Calculated properties

1. InGaZnO4 in a low-density amorphous state at 5.24 g/cm³, Zn atom (with a share of the trapped electrons; neighbours O at 1.97, 2.09 and 2.11 Å; nearest metal Ga at 2.49 Å; 1.76 Å from the defect) at an O vacancy (charge 0; the missing O was bonded to 1 In, 1 Ga and 1 Zn; nearest metals Ga at 1.4 Å, Zn at 1.8 Å, In at 2.2 Å, Zn at 3.0 Å and In at 3.5 Å): LAK ΔSCF on r2SCAN geometries (remark: not checked against measurements; a learned potential made the glass) zinc 2p core-level binding energy minus its mean value in the film without defects -0.14 eV
2. amorphous SiO2 with 4.1 OH/nm², bis(tert-butylimido)bis(dimethylamido)molybdenum adsorbed on a full inhibitor layer of acetic acid (bound by AcOH + OH* → C2H3O2* + H2O; 3.4 per nm²), 1.45 nm² surface unit cell, gas-phase pressure of 10 Pa: transition-state theory on HSE06-D3(BJ)//r2SCAN+rVV10 (remark: not checked against measurements; one patch of a glass that a learned potential made; the slab has a lower form; with estimated vibrations) base-10 logarithm of the equilibrium fractional coverage of the intact adsorbate at 250 °C, without reactions -7.8